BaYAlO4 in Imma, #74, on the lattice of BaScAlO4 by PBE0 -> computed smallest valence-to-conduction band gap at the same k-point 5.066 eV
RbIrSbO6 in P312, #149, +1.8% shear strain between [11-20] and [0001] by hybrid DFT (HSE06) -> magnetization M 0.33 μB/atom
HgN3 in P21/c, at 0.5 GPa by B1WC -> computed energy band gap 3.44 eV
Ba3Be3As2PH3 in R3, +0.8% biaxial strain in the (10-10) plane by DFT (r2SCAN) -> computed energy band gap 1.76 eV